First-principles data

[r2SCAN+rVV10//rev-vdW-DF2] *NH3 → *NH2 + *H over Rh(211) (remark: not checked against measurements; the slab's lower magnetic state isn't used): ΔE of reaction with adsorbates at infinite separation = -0.43 eV
[scalar-relativistic r2SCAN] neutral C atom interacting with a neutral Mo atom in vacuum, lowest electronic state found, spin-unrestricted: ⟨S**2⟩ at r = 0.4 Å = 0.00, ⟨S**2⟩ at r = 0.45 Å = 0.00, ⟨S**2⟩ at r = 0.5 Å = 0.00, ⟨S**2⟩ at r = 0.6 Å = 0.00, ⟨S**2⟩ at r = 0.7 Å = 2.00, ⟨S**2⟩ at r = 0.8 Å = 2.00
[PBEsol] Mn at the Σ11 (113)[1-10] STGB of Cu (fcc), substituting for Cu, 1.18 solute atoms per nm²: local magnetic moment on the Mn solute = 3.63 μB
[scalar-relativistic ωB97M-V] neutral F atom interacting with a neutral Sr atom in vacuum, lowest electronic state found, head-on collision, by centre-of-mass energy (remark: not checked against measurements): turning-point distance for a collision energy of 1000 eV = 0.4438 Å, turning-point distance for a collision energy of 3000 eV = 0.2896 Å
[r2SCAN+rVV10] rutile TiO2 with 2 Al for Ti and 1 O vacancy in 8 formula units, lowest arrangement found, (101) film strained 50% of the way to the lattice of MoO2, space group P1, the ideal rutile cell's axes (remark: not checked against measurements; undoped rutile TiO2 comes out much too soft; includes local shifts around the defects): mean Ti polar displacement along the a axis = 0.056 Å, average b-axis polar displacement of titanium atoms = 0.057 Å, average Ti polar off-centering along c = 0.042 Å
[r2SCAN-D4//ωB97X-D3(BJ)] dissociative ionization of gas-phase FeI(CO) by electron impact to give Fe(CO)⁺ + I + 2e⁻ (remark: not checked against measurements): 0 K thermochemical limit for the reaction = 10.70 eV
[harmonic transition-state theory on RPBE//rev-vdW-DF2] SiBr2Cl* → SiBrCl* + Br* on the Si-terminated NbSi2(10-12) surface: log10 of the rate constant of the forward reaction in s⁻¹ at 200 °C = 10.9, log10 of the rate constant of the forward reaction in s⁻¹ at 300 °C = 11.2, log10 of the rate constant of the forward reaction in s⁻¹ at 400 °C = 11.4, log10 of the reverse rate constant in s⁻¹ at 300 °C, per site at unit coverages = 8.0
[optB88-vdW//r2SCAN+rVV10] amorphous WO3, OH coverage 4.1 nm⁻² (native WOx model), reaction O-H* + Hf(MeCp)2Me2 → O-Hf(MeCp)2Me* + CH4 (Hf(MeCp)2Me2 = dimethylbis(methylcyclopentadienyl)hafnium), 1.46 nm² cell (remark: not checked against measurements; one patch of a glass that a learned potential made): reaction energy before product desorption, relative to the separated reactants = -3.11 eV, energy of the separated products relative to the separated reactants = -2.88 eV, desorption energy of the gaseous by-product = 0.23 eV
[LDA] stack of two identically oriented BN monolayers gliding from the Ab Bc to the Ab Ca arrangement, sites lettered from the bottom, anions in capitals (remark: not checked against measurements): 2D elastic stiffness constant C11 of the monolayer = 299.1 N/m, 2D elastic stiffness constant C12 of the monolayer = 70.7 N/m
[r2SCAN] Ti-substituted Pca2₁ Hf0.5Zr0.5O2, 6.25% of cation sites, (111) film at 0% biaxial strain, one quasi-random Hf15Zr15Ti2O64 cell, uniform polarization reversal through the tetragonal structure (remark: not checked against measurements): switching barrier Eb = 55.8 meV per formula unit, energy of the switched state referenced to the as-built state, dopants staying on the same sites = 2.6 meV per formula unit, spontaneous polarization Ps (half the switched charge along c) = 50.6 μC/cm2
[harmonic transition-state theory on rev-vdW-DF2] the reaction Al(N(CH3)2)(CH3)* → Al(N(CH3)2)* + CH3* on Mo(321) (remark: this method missed its lab check on barriers): log10 of the rate constant of the forward reaction in s⁻¹ at 200 °C = 11.0, log10 of the rate constant of the forward reaction in s⁻¹ at 300 °C = 11.2, log10 of the rate constant of the forward reaction in s⁻¹ at 400 °C = 11.3, log10 of the reverse rate constant in s⁻¹ at 300 °C, per site at unit coverages = 5.6
[DD-PBE0] diffusion of the O vacancy in bulk corundum Al2O3, charge +2 (remark: not checked against measurements; no finite-size charge correction): activation barrier for migration = 1.91 eV
[ωB97M-V//ωB97X-D3(BJ)] gaseous ReCl5, name: rhenium pentachloride (remark: not checked against measurements; far from the other functionals): ionisation energy (vertical) = 9.69 eV, VDE of the anion = 4.66 eV
[RPBE] Al-on-Ru substitutional defect at a CsCl-type RuAl Σ5 (310)[001] symmetric tilt CSL boundary, 1.18 solute atoms per nm² (remark: not checked against measurements): segregation energy from the same sort of site in bulk RuAl (negative if bound) at the most stable site = -1.11 eV
[r2SCAN+rVV10] MoOCl4 adsorbed on bare W(110), coverage 0.88 per nm², reacted: split into MoCl2 (on W), O (on W) and 2 × Cl (on W), 1 Mo-O and 2 Mo-Cl bonds opened: summed Bader charge over the original adsorbate atoms = -3.13 e, adsorbate-induced work function change = -0.39 eV
[CCSD(T)//ωB97X-D3(BJ)] gaseous SiCl(OH), name: chloro(hydroxo)silicon (remark: not checked against measurements): ionisation energy (vertical) = 10.15 eV, adiabatic ionization potential = 9.44 eV, vertical electron affinity (VEA) = 0.13 eV, adiabatic electron affinity EA_ad = 0.41 eV, VDE of the anion = 0.68 eV
[r2SCAN + a Boltzmann size-effect model] δ-tungsten carbide, (0001) top surface, current in that plane and perpendicular to [11-20], single crystal with fully diffuse surfaces (remark: not checked against measurements; its bulk resistivity comes from a calculation that missed its lab check): film resistivity ρ at t = 5 nm, T = 295 K = 25.6 μΩ-cm, film resistivity ρ at t = 10 nm, T = 295 K = 20.1 μΩ-cm, film resistivity ρ at t = 20 nm, T = 295 K = 16.7 μΩ-cm
[HSE06 ΔSCF on r2SCAN+rVV10 geometries] Si(100)-(2×1), with one Cl on each dimer atom, C atom (in C2H6N; bonded to 3 H and N; one of 4 alike) of reacted Sn(NMe2)4 (split into C4H12Cl2N2Sn (with Cl2 from the slab, with no bond to the surface) and 2 × C2H6N (on Si)), coverage 0.85 per nm² (remark: its lab check passed, but had no case like this; other products may be lower): C 1s XPS peak position on a binding-energy scale zeroed at the adsorbate-free surface's vacuum level and calibrated with one measured line = 290.34 eV
[rev-vdW-DF2] C2H2/Co(0001): ΔZPE of adsorption = 0.05 eV, net QTAIM charge on the adsorbate = -0.72 e, Δφ on adsorption at 0.85 nm² per adsorbate = -0.48 eV, highest harmonic vibrational frequency of the adsorbate = 2985 cm^-1
[scalar-relativistic CCSD(T)] an isolated pair of neutral As and Au atoms, lowest electronic state found, relative to the separate atoms (remark: not checked against measurements): pair potential V(r) at r = 0.5 Å = 3108.8 eV, pair potential V(r) at r = 0.6 Å = 1630.3 eV, pair potential V(r) at r = 0.7 Å = 919.7 eV, pair potential V(r) at r = 0.8 Å = 551.5 eV, pair potential V(r) at r = 0.9 Å = 342.5 eV, pair potential V(r) at r = 1 Å = 214.9 eV
[r2SCAN] tungsten disilicide (WSi2) (space group I4/mmm, tetragonal), fluorine on the silicon sublattice at the (110) stacking fault, with a shift of 1/4[1-11]: Bader charge of F at the site nearest the fault plane = -0.89 e, nearest-neighbour distance of F at the site closest to the fault plane = 1.879 Å, QTAIM charge of F at a site remote from the fault = -0.79 e, distance between F and its closest neighboring atom, far from the fault = 2.128 Å, defect relaxation volume away from the fault, in the bulk-like region = 1.7 Å3
[r2SCAN-D4/SMD//B3LYP-D4] the aqueous cleavage of the Si-B bond of Si(OH)3-BH3⁻ (a cluster model of boron-doped silicon) by water, 3 further explicit waters, in pure water, direct path with no adduct (remark: this method missed its lab check; the change with temperature is unreliable): log10 of the per-bond transition state theory rate in s⁻¹ at 80 °C in pure H2O = -5.0, log10 of the per-bond transition state theory rate in s⁻¹ at 160 °C in pure H2O = -3.4
[r2SCAN on r2SCAN+rVV10 geometries] bare Ge(100), with buckled dimers (p(2×2)), O atom (bonded to Mo, and to Ge of the surface) of intact adsorbed MoO2Cl2, coverage 0.78 per nm² (remark: less sure, as electrons probably drifted into a level that the hole pulls down): q_Bader(O) with the core hole (hole charge included) = -0.69 e, ΔN_Bader of the adsorbate (core-hole state minus ground state, overestimates charge transfer) = 0.52
[DD-r2SCAN] α-quartz silica (space group P3221, trigonal), Se_{O}, in its lowest form at each charge (remark: the supercell may bias an open shell's anisotropy; not checked against measurements): dE_f/dε_∥ ((001) biaxial strain, tension positive, charge state +1, EF = E_VBM) = -86 meV/%, strain derivative of the defect formation energy for uniaxial stress along [100] (tensile strain positive), charge state +1, EF at the VBM, minimum over defect orientations = -74 meV/%, max. dE_f/dε over orientations (uniaxial stress ∥ [100], tensile ε > 0, q = +1, EF = E_VBM) = -17 meV/%
[ωB97M-V/C-PCM//B3LYP-D4] aqueous cleavage of the Si-P bond of SiH2(OH)-PH2 (a cluster model of phosphorus-doped silicon) by OH⁻, 3 further explicit waters, etchant at 1 mol/L, associative path (remark: this method missed its lab check): G(reactant complex) − G(separated reactants) at 25 °C = -17.6 kJ/mol, Gibbs free energy of the first transition state (Si-O bond formation) relative to the separated reactants at 25 °C = 36.8 kJ/mol, ΔG(INT1, adduct) at 25 °C relative to separated reactants = -7.0 kJ/mol, G(TS2) − G(separated reactants) for the Si–P bond-breaking step at 25 °C = -6.9 kJ/mol, ΔG(IM2) relative to isolated reactants (bond cleaved, new group on central atom, T = 25 °C) = -38.0 kJ/mol, Gibbs free energy of TS3 (H transfer) relative to the separated reactants at 25 °C = -27.2 kJ/mol
[PBEsol ΔSCF on r2SCAN+rVV10 geometries] bare (0001) β-Si3N4, Cl atom (bonded to Si) of intact adsorbed SiCl4, coverage 0.67 per nm² (remark: its lab check passed, but had no case like this; the surface is metastable, as it has a lower form; at best metastable, as a reacted form is lower; less sure, as electrons probably drifted into a level that the hole pulls down): Cl 2p3/2 XPS peak position on a binding-energy scale zeroed at the adsorbate-free surface's vacuum level and calibrated with one measured line = 205.81 eV
[PBE0-D3(BJ)//ωB97X-D3(BJ)] the gas-phase dissociation GaHI → GaH + I (remark: not checked against measurements): bond dissociation energy D_0 = 1.86 eV
[RPBE on PBEsol geometries] ruthenium (Ru) (space group P63/mmc, hexagonal), interstitial F atom at a prismatic edge dislocation with b = 1/3⟨11-20⟩, Burgers vector 1/3⟨11-20⟩, line along [0001], glide plane (1-100), one defect per 8.5 Å of line (remark: the same calculation in r2SCAN missed its lab check in other metals): defect–dislocation interaction energy, with attraction counted as positive = 3.70 eV
[B2GP-PLYP-D3(BJ)//ωB97X-D3(BJ)] the gas-phase dissociative ionization e⁻ + BCl2(OH) → BCl2⁺ + OH + 2 e⁻ (remark: not checked against measurements): 0 K thermochemical limit for the reaction = 13.54 eV
[r2SCAN] wurtzite gallium nitride, Sn_{Ga}–N_{i} complex, charge 0 (remark: such values missed their lab check, which had only other elements): initial-state Ga 2p BE shift vs. pristine bulk (one atom at 2.5 Å from the defect center, lower-valued of 2 distinct environments there) = -0.38 eV, initial-state Ga 2p core-level binding energy shift relative to the pristine crystal for an atom 2.5 Å from the defect center (higher value of 2 inequivalent site types at that distance) = -0.27 eV, initial-state Ga 2p core-level binding energy shift relative to the pristine crystal for an atom 3.0 Å from the defect center = 0.06 eV, initial-state Ga 2p core-level binding energy shift relative to the pristine crystal for an atom 3.1 Å from the defect center = -0.27 eV, initial-state Ga 2p core-level binding energy shift relative to the pristine crystal for an atom 3.6 Å from the defect center = -0.06 eV
[PBEsol on r2SCAN+rVV10 geometries] free-standing (101) slab of nonpolar orthorhombic (Pbcn) Hf0.5Zr0.5O2 with 5 cation layers, indexed on a 4.9 × 5.7 × 5.2 Å cell, Hf and Zr in alternate planes, bare (remark: not checked against measurements): energy of the uncleaved crystal above the bulk monoclinic phase (space group P21/c) = 146.2 meV per cation
[scalar-relativistic Hartree-Fock] neutral N atom interacting with a neutral O atom in vacuum, lowest electronic state found, relative to the separate atoms (remark: not checked against measurements): pair potential V(r) at r = 0.6 Å = 70.67 eV, pair potential V(r) at r = 0.7 Å = 31.60 eV, pair potential V(r) at r = 0.8 Å = 12.88 eV, pair potential V(r) at r = 0.9 Å = 3.006 eV, pair potential V(r) at r = 1 Å = -1.200 eV